Computed values

At the DFT-r2SCAN level, V2O7Se (space group #19) shows a D_calc of 2.95 g cm⁻³, an energy relative to competing phases of 54 meV atom⁻¹ and a cohesive energy (E_coh) of 5.08 eV/atom.